DFT results

r2SCAN meta-GGA predicts that ScIn2AlO6 [R3] (remark: doubtful) has a hole effective mass (harmonic mean over directions) of 2.295 m_0.